Calculated properties

crystal & symmetry & functional & result \\
\hline
orthorhombic Fr$_{2}$MgTe$_{2}$ & Ibam & r2SCAN meta-GGA & mass density 5.084 g/cm³; mean nearest-neighbour distance 3.282 angstrom; unit-cell edge length a 8.193 angstrom; b-axis lattice constant 15.71 angstrom; unit-cell parameter c 7.362 angstrom; ⟨d$_{NN}$⟩ (Mg site, 4-fold coordination) 2.832 angstrom \\
WVS2Se2 & P-6m2 & HSE06+D3(BJ) & lowest optical phonon frequency at Γ (imaginary shown as negative) 33.73 cm-1 \\